DFT results

Pca21 Al:ZrO2 (6.25% Al on the cation sublattice, 1.56% compensating V_O on the O sublattice, dopants filling adjacent (001) cation planes in sequence), Zr30Al2O63 supercell, zero stress
functional: r2SCAN+rVV10
V per cation: 33.66 Å³
average anion off-centering along the polar direction, relative to the fluorite sites: 0.250 angstrom

α-cristobalite SiO2(101) with 4.9 Q³ silanols/nm², C atom (bonded to 3 H and O; one of 5 alike) of intact adsorbed Ta(OMe)5, at a coverage of 0.61/nm²
functional: PBEsol ΔSCF on r2SCAN+rVV10 geometries
remark: its lab check passed, but had no case like this
BE(C 1s) relative to E_vac of the surface prior to adsorption (single-line experimental calibration): 291.51 eV

the transition state of the gas-phase ligand exchange Ni(CH2CHCH2)2 + GeH4 → NiH(CH2CHCH2) + GeH3CH2CHCH2, singlet path
functional: ωB97X-D3(BJ)
length of the breaking Ni–C bond: 2.04 angstrom
Mayer bond order of the breaking Ni–C bond: 1.12
length of the breaking Ge–H bond: 2.35 angstrom
Mayer bond order of the breaking Ge–H bond: 0.12
r(Ni–H) for the bond being formed: 1.47 angstrom
Mayer bond order (MBO) of the Ni–H bond being formed: 0.71

AlMo3 (No. 223), P_i, preferred site, P with 3 Mo and 2 Al as neighbors, host Mo displaced from regular lattice positions
functional: r²SCAN
nearest P–Mo separation: 2.13 angstrom
nearest P–Al separation: 2.36 angstrom
d(P–V_Mo) with the vacancy at the nearest ideal Mo site: 1.30 angstrom

Ge(100)-(2×1), with one OH and one H on each dimer, and every OH on the same side of the row, In atom (in C2H6In; bonded to 2 C, and to 2 O of the surface) of the adsorbed product of the step O-H* + InMe3 → O-InMe2* + CH4, coverage 0.78 per nm²
functional: HSE06 ΔSCF on r2SCAN+rVV10 geometries
remark: not checked against measurements; the product may have lower forms
In 3d5/2 core-level shift vs. In bonded to 3 C in gas-phase TMIn: -1.30 eV

clean AlAs (110) facet, neutral Si atom on As's site, surface supercell of 1.36 nm²
functional: r2SCAN+rVV10
mean bond distance from Si in the top atomic layer to neighbouring host atoms: 2.41 angstrom
average Si–host bond length for Si in the third atomic layer: 2.46 angstrom
⟨d(Si–host)⟩, layer 4: 2.43 angstrom
mean distance from silicon in the sixth atomic layer to its bonded host neighbours: 2.43 angstrom

bare In0.5Ga0.5As (110) substrate, O atom (in OH; bonded to H, and to As of the surface; donating an H bond to O) of reacted H2O2 (split into OH (on As) and OH (on Ga)), at a coverage of 0.69/nm²
functional: r2SCAN+rVV10
remark: the alloy is an ordered stand-in; other products may be lower
O–H bond length: 1.01 angstrom
adsorbate–surface O–As bond length: 1.77 angstrom
H···O distance of the donated hydrogen bond: 1.62 angstrom
z − z(top heavy atom of the adsorbate-free surface): 0.9 angstrom

gas-phase silylation Rh(MeCp)(chd) + SiH4 → Rh(SiH3)(chd) + MeCpH, MeCpH: 1-methylcyclopentadiene, chd: 1,3-cyclohexadiene
functional: transition-state theory with Eckart tunneling on ωB97M-V//ωB97X-D3(BJ)
remark: not checked against measurements; part of the path wasn't followed, so the barrier may be higher; a far lower saddle may exist; another path may be far faster
log10 of the bimolecular rate constant in cm³/(molecule·s) at 100 °C (high-pressure limit): -33.3
log10 of the bimolecular rate constant in cm³/(molecule·s) at 200 °C (high-pressure limit): -28.0
log10 of the bimolecular rate constant in cm³/(molecule·s) at 300 °C (high-pressure limit): -25.3
log10 of the bimolecular rate constant in cm³/(molecule·s) at 400 °C (high-pressure limit): -23.4

zinc-blende GaAs (F-43m), C on As's site next to a vacancy of Ga, net spin 0 μB at charge 0 and 1 μB at charge -1, in a metastable form at charge -1
functional: HSE06
remark: the same atoms are lower as another defect; the pair isn't bound at some charges
(−/0) charge transition level above the VBM: 1.13 eV
(−/0) charge transition level below the CBM: 0.22 eV

substitutionally doped 2H-MoS2 (P63/mmc, Te on S, site fraction 6.25%, N_Te = 2.3×10²¹ cm⁻³), bulk layered material, ordered neutral dopants, lattice constants fixed at pristine r2SCAN+rVV10 values, SOC neglected
functional: r2SCAN on r2SCAN+rVV10 geometries
remark: not checked against measurements
ΔEV on doping (host-core aligned): 0.057 eV
retained spectral weight at the valence band maximum (VBM): 95 %
Te share of the VB edge: 1.2 %
conduction-band shift ΔEc relative to the undoped crystal, aligned at the host cores: -0.054 eV
retained spectral weight at the conduction band minimum (CBM): 95 %
Te share of the CB edge: 4.5 %

Si(100)-2×1 saturated with coadsorbed OH and H (one pair per dimer, all OH on one side of the row), reaction O-H* + O-SiH3* → (O)2SiH2* + H2 (later ligand exchange; following O-H* + SiH3(NiPr2) → O-SiH3* + HNiPr2; the grafted Si is bonded to one O of the surface), simulation cell of area 1.18 nm²
functional: r2SCAN+rVV10
change in the slab's outward dipole per supercell on going from the initial surface to the saddle point: -0.17 e Å
transition-state Hirshfeld charge of the reacting oxygen atom: -0.22 e
transition-state Hirshfeld charge of the reacting silicon atom: 0.37 e

a shorted capacitor of tetragonal (P4mm) PbZr0.5Ti0.5O3 (001) between Ni-ended NiAl(001) electrodes, 17 cation planes thick, ending in (Zr,Ti)O2, ordered alloy, CsCl-type NiAl strained to fit the film, abrupt single-domain model
functional: RPBE on r2SCAN+rVV10 geometries
remark: the same calculation in HSE06 missed its lab check; carriers spilled into the film in r2SCAN+rVV10, so barriers and fields reflect a pinned band edge, not the interface
electron barrier Φe at the interface with negative bound polarization charge: 1.11 eV
electron SBH at the interface on the head side of the polarization vector: -0.16 eV
hole barrier height for polarization directed away from the interface: 1.40 eV
hole SBH at the interface on the head side of the polarization vector: 2.67 eV

near-interface carbon interstitial in Al2O3/4H-SiC(0001), 4.4 Å inside the a-Al2O3 layer, measured from interface 2 with the C-face (000-1) of 4H-SiC, charge +2: bonded to 1 Al + 2 O, charge -2: bonded to 3 Al + 1 O
functional: HSE06
remark: one site in one model; shallow levels aren't counted; includes a wider rearrangement of the stack; the defect moves or rebonds away from this site
equilibrium charge state for EF = E_VBM of 4H-SiC: 2 e
lowest-formation-energy charge state at the 4H-SiC conduction band minimum: -2 e

clean (001) face of TiSi2 in the C54 structure, surface Ti atom (bonded to H and 8 Si, and to Si of the adsorbate; level with the adsorbate-free surface's top heavy atom; one of 2 alike) beside intact adsorbed SiH3, at a coverage of 0.64/nm²
functional: RPBE ΔSCF on r2SCAN+rVV10 geometries
remark: its lab check passed, but had no case like this; the thin slab distorts; the surface is metastable, as it has a lower form; its calibration, in a metal, may not carry over
Ti 2p3/2 core-level binding energy (CLBE, Fermi-level reference, aligned to one measured peak): 453.91 eV

substitutionally Cl-doped w-CdSe (P6₃mc), Cl_Se at 1.39% site fraction of the Se sublattice, 2.4×10²⁰ cm⁻³, periodically arranged neutral dopants, cell fixed to the undoped r2SCAN+rVV10 one
functional: r²SCAN
remark: the same calculation in HSE06 missed its lab check
spin-orbit-induced relative change in m*_opt of the undoped host at equivalent rigid-band electron doping: 0.0 %

bare monoclinic HfO2(001), C atom (in CHO2; bonded to H and 2 O) of reacted HCOOH (split into CHO2 (on Hf) and H (on O)), coverage 0.95 per nm²
functional: r2SCAN ΔSCF on r2SCAN+rVV10 geometries
remark: its lab check passed, but had no case like this; the surface is metastable, as it has a lower form; other products may be lower; less sure, as electrons probably drifted into a level that the hole pulls down
BE(C 1s) relative to E_vac of the surface prior to adsorption (single-line experimental calibration): 294.84 eV

dissociative electron capture by gaseous WF5(NiPr2) to give WF4(NiPr2)⁻ and atomic fluorine
functional: B2GP-PLYP-D3(BJ)//ωB97X-D3(BJ)
remark: not checked against measurements
0 K thermochemical threshold energy: 3.14 eV

2H-MoSe2 (P63/mmc), Cd on Mo's site
functional: r2SCAN+rVV10
remark: this charge state isn't settled
QTAIM charge of the Cd atom with the defect in the 0 charge state: 0.75 e
QTAIM charge of the Cd atom with the defect in the -1 charge state: 0.78 e
QTAIM charge of the Cd atom with the defect in the -2 charge state: 0.79 e

the reaction CH3* → CH2* + H* on Al/Cu-terminated θ-CuAl2(101)
functional: harmonic transition-state theory on rev-vdW-DF2
remark: this method missed its lab check on barriers
log10 of the rate constant of the forward reaction in s⁻¹ at 200 °C: -0.9
log10 of the rate constant of the forward reaction in s⁻¹ at 300 °C: 1.4
log10 of the rate constant of the forward reaction in s⁻¹ at 400 °C: 3.0
log10 kb (s⁻¹ per site, unit coverages) at 300 °C: 6.4

the reaction Al(Me-amd)(C2H5)2* → Al(C2H5)2* + Me-amd* on Al/Cu-terminated η2-CuAl(001) (axes b < c < a), Me-amd: N,N'-dimethylacetamidinate
functional: harmonic transition-state theory on RPBE//rev-vdW-DF2
log10 of the rate constant of the forward reaction in s⁻¹ at 200 °C: 10.6
log10 of the rate constant of the forward reaction in s⁻¹ at 300 °C: 11.1
log10 of the rate constant of the forward reaction in s⁻¹ at 400 °C: 11.5
log10 kb (s⁻¹ per site, unit coverages) at 300 °C: 3.9
base-10 logarithm of the reactive sticking coefficient at 300 °C: -11.9

Si0.5Ge0.5(100)-(2×1), with one F on each dimer atom, etch step (*Ge)2(*SiF)GeF + F2(g) → (*Ge)(*SiF)GeF2 + *GeF (F2 breaking the Ge-Ge back bond), 1.22 nm² cell
functional: RPBE//r2SCAN+rVV10
remark: not checked against measurements; one random arrangement of the alloy
E_ads before reaction (negative = bound): 0.18 eV

amorphous oxide with a metal composition of In:Ga:Zn = 5:1:6, O atom (bonded to 1 In, 1 Ga and 1 Zn; 3.03 Å from the defect) at an O vacancy holding one H (charge +1; as H on metal; the missing O was bonded to 2 In and 2 Zn; nearest metals Zn at 2.0 Å, In at 2.1 Å, In at 2.1 Å, Ga at 3.7 Å and Ga at 3.7 Å)
functional: r²SCAN
remark: not checked against measurements; a learned potential made the glass; includes a lasting rearrangement of the glass; without the cell's charged background, about 0.2 eV higher per unit of positive charge; with the core hole its sign may differ
O 1s binding energy shift without final-state effects, relative to the O average in the defect-free film: 0.24 eV
O 1s binding energy shift without final-state effects, relative to the same atom in the absence of the defect: -0.03 eV

a shorted capacitor of wurtzite Al0.67Sc0.33N (0001) between Mo(110) electrodes, 8 cation planes thick, ordered alloy with zigzag chains of the rarer cation, bcc Mo strained to fit the film, abrupt single-domain model, with Pt in place of the metal of the electrode's first plane at its top interface, polarized away from the top interface
functional: TASK on r2SCAN+rVV10 geometries
remark: the same calculation in HSE06 missed its lab check; an electrode reconstructed
electron barrier Φe at the interface with negative bound polarization charge: 2.40 eV
electron SBH at the interface on the head side of the polarization vector: 1.71 eV
hole barrier height for polarization directed away from the interface: 1.40 eV
hole SBH at the interface on the head side of the polarization vector: 2.09 eV

amorphous InGaZnO4, O atom (bonded to 1 Ga and 2 Zn; to 2 Ga and 2 Zn without the defect; 2.00 Å from the defect) at an O vacancy with one H 2.3 Å away (charge +1; as H on metal; the missing O was bonded to 1 In, 1 Ga and 2 Zn; the metals nearest to the vacant site are Ga at 2.0 Å, Zn at 2.2 Å, Zn at 2.4 Å, In at 3.0 Å and Ga at 3.1 Å)
functional: HSE06 on r2SCAN geometries
remark: such values missed their lab check; a learned potential made the glass
¹⁷O QCC (C_Q): 5.43 MHz